1. TiScN₂ (P4/mmm), 67% unlike-species pairs, P4/mmm ordering: PET-OMat-S (machine-learned potential) E − E(P4/mmm order, 22% unlike pairs) 10.28 meV atom⁻¹